Calculated properties

1. ordered CuIn0.5Ga0.5TeSe in C2, monoclinic: r2SCAN+rVV10 elastic constant C11 100 GPa, elastic constant C12 50.0 GPa, elastic constant C13 30.3 GPa, elastic constant C22 80.7 GPa, elastic constant C23 50.0 GPa, elastic constant C33 103 GPa
2. V6Mo5Ir in Immm: DFT (r2SCAN) elastic constant C44 81.0 GPa, elastic constant C55 148 GPa, elastic constant C66 82.1 GPa
3. Mg3Zn4Al2 in C2/m: DFT (r2SCAN) elastic constant C11 97.9 GPa, elastic constant C12 47.5 GPa, elastic constant C13 51.5 GPa, elastic constant C22 124 GPa, elastic constant C23 46.3 GPa, elastic constant C33 74.2 GPa
4. RhPdZnGa in P4mm, tetragonal: DFT (r2SCAN) elastic constant C11 220 GPa, elastic constant C12 181 GPa, elastic constant C13 150 GPa, elastic constant C33 245 GPa, elastic constant C44 85.0 GPa, elastic constant C66 93.5 GPa
5. Sc2CoPd in P4/mmm, tetragonal: DFT (r2SCAN) elastic constant C11 186 GPa, elastic constant C12 77.8 GPa, elastic constant C13 73.8 GPa, elastic constant C33 187 GPa, elastic constant C44 52.9 GPa, elastic constant C66 58.8 GPa
6. rock-salt InSe in Fm-3m: DFT (r2SCAN) elastic constant C11 67.8 GPa, elastic constant C12 52.8 GPa, elastic constant C44 16.2 GPa
7. C7H11NO7 in P21, monoclinic: r2SCAN+rVV10 elastic constant C11 42.2 GPa, elastic constant C12 16.1 GPa, elastic constant C13 24.3 GPa, elastic constant C22 25.4 GPa, elastic constant C23 11.8 GPa, elastic constant C33 34.4 GPa
8. Ba7Ta3O15 in P1, triclinic: DFT (r2SCAN) elastic constant C45 0.6 GPa, elastic constant C46 0.9 GPa, elastic constant C56 -0.5 GPa
9. inverse Heusler Mn2NiGa in F-43m: DFT (r2SCAN) elastic constant C11 124 GPa, elastic constant C12 120 GPa, elastic constant C44 107 GPa
10. C3H4AgN3 in Pna21, orthorhombic: r2SCAN+rVV10 elastic constant C11 71.5 GPa, elastic constant C12 49.1 GPa, elastic constant C13 15.4 GPa, elastic constant C22 91.0 GPa, elastic constant C23 16.7 GPa, elastic constant C33 25.8 GPa
11. Se3S2 in Cc: r2SCAN+rVV10 elastic constant C11 16.0 GPa, elastic constant C12 6.0 GPa, elastic constant C13 10.6 GPa, elastic constant C22 7.3 GPa, elastic constant C23 1.3 GPa, elastic constant C33 22.5 GPa
12. Cu2HgGeTeSe3 in Cm, monoclinic: r2SCAN+rVV10 elastic constant C44 31.6 GPa, elastic constant C55 32.7 GPa, elastic constant C66 15.0 GPa, elastic constant C15 -0.7 GPa, elastic constant C25 -0.3 GPa, elastic constant C35 -0.6 GPa
13. LaZn11Ga in C2/m: DFT (r2SCAN) elastic constant C46 -0.7 GPa
14. vanadyl dibromide in Immm, orthorhombic: r2SCAN+U+rVV10 elastic constant C44 16.6 GPa, elastic constant C55 11.5 GPa, elastic constant C66 34.6 GPa
15. Y2CoIn8 in P4/mmm, tetragonal: DFT (r2SCAN) elastic constant C11 118 GPa, elastic constant C12 38.6 GPa, elastic constant C13 39.4 GPa, elastic constant C33 117 GPa, elastic constant C44 30.5 GPa, elastic constant C66 39.6 GPa
16. Ti5IrGa2 in I4/mmm, tetragonal: DFT (r2SCAN) elastic constant C11 250 GPa, elastic constant C12 98.8 GPa, elastic constant C13 118 GPa, elastic constant C33 188 GPa, elastic constant C44 94.4 GPa, elastic constant C66 54.4 GPa
17. Ti2V4Ga3N3 in C2/c, monoclinic: DFT (r2SCAN) elastic constant C11 284 GPa, elastic constant C12 60.3 GPa, elastic constant C13 97.2 GPa, elastic constant C22 279 GPa, elastic constant C23 103 GPa, elastic constant C33 285 GPa
18. ordered Cd0.5Zn0.5Te0.75Se0.25 in C2, monoclinic: r2SCAN+rVV10 elastic constant C11 73.8 GPa, elastic constant C12 42.0 GPa, elastic constant C13 32.5 GPa, elastic constant C22 66.9 GPa, elastic constant C23 42.8 GPa, elastic constant C33 76.2 GPa
19. TaMo3Se2S6 in Pmm2, orthorhombic: r2SCAN+rVV10 elastic constant C11 215 GPa, elastic constant C12 10.4 GPa, elastic constant C13 54.5 GPa, elastic constant C22 54.0 GPa, elastic constant C23 10.8 GPa, elastic constant C33 212 GPa
20. IrPdZn4 in C2/m, monoclinic: DFT (r2SCAN) elastic constant C44 70.4 GPa, elastic constant C55 49.9 GPa, elastic constant C66 38.8 GPa, elastic constant C15 -10.1 GPa, elastic constant C25 -12.0 GPa, elastic constant C35 32.7 GPa
21. Ag5SF2 in Cm, monoclinic: DFT (r2SCAN) elastic constant C46 -0.5 GPa
22. Sc3NiGa3Si2 in P-62m, hexagonal: DFT (r2SCAN) elastic constant C11 176 GPa, elastic constant C12 77.9 GPa, elastic constant C13 69.4 GPa, elastic constant C33 203 GPa, elastic constant C44 98.5 GPa
23. Zr3Bi2Sb in Cmcm: r2SCAN+rVV10 elastic constant C44 42.3 GPa, elastic constant C55 76.6 GPa, elastic constant C66 75.6 GPa
24. CaTiVO5 in C2/c, monoclinic: r2SCAN+U (remark: elastically unstable) elastic constant C44 -7.9 GPa, elastic constant C55 75.8 GPa, elastic constant C66 4.1 GPa, elastic constant C15 36.9 GPa, elastic constant C25 0.1 GPa, elastic constant C35 -11.2 GPa